C vacancy near the SiO2/4H-SiC(1-100) interface, in 4H-SiC, 2.1 Å from interface 2, site coordinated by 4 Si
functional: r2SCAN
remark: one site in one model; the defect moves or rebonds away from this site; the same calculation in HSE06 missed its lab check
trap energy E_T − E_V for the +2/+1 transition, with E_V of 4H-SiC: 1.19 eV
trap energy E_T − E_V for the +1/0 transition, with E_V of 4H-SiC: 1.91 eV